First-principles data

Compound, Space group, Case, Functional, Result
(110) Zr4MnRh3 surface, P4/mmm, thickness t = 4.6 Å, r2SCAN meta-GGA, average nearest-neighbor distance ⟨dNN⟩ 2.520 angstrom; slab thickness between the outermost nuclei 2.490 angstrom; minimum interatomic distance 2.348 angstrom
Na2HOBr, P21/m, -, HLE16, CBM effective mass 0.50 m_e
In2Ga2S3Te3, -, "P substituting for S (site 1 of 3) in a sheet, 1 in 6", HSE06 hybrid DFT, calculated largest energy gap near the Fermi level 0.549 eV; calculated electronic gap between occupied and empty levels 0.000 eV
PtCu5, P4/mmm, -, HSE06 hybrid DFT, electronic density of states near the Fermi level (within about 0.4 eV) 0.249 states/eV per atom
Cd3Zn2Te5, I-4m2, "V_Cd (q = 0) (site 1 of 2), 30-atom cell, μi = μi(pure element)", r2SCAN meta-GGA, energy of formation 2.94 eV
KAcSeTe, R3m, -, r2SCAN meta-GGA, V/N 38.1 Å3/atom
Mg2PdO4, Cmmm, -, HSE06 hybrid DFT, calculated largest energy gap near the Fermi level 3.540 eV; calculated electronic gap between occupied and empty levels 3.540 eV
Ca3Sb2S4Te2, R-3m, "As_S (next to 3 Ca and 3 Sb), substitution level 1/16", rVV10, calculated largest energy gap near the Fermi level 0.917 eV; calculated electronic gap between occupied and empty levels 0.000 eV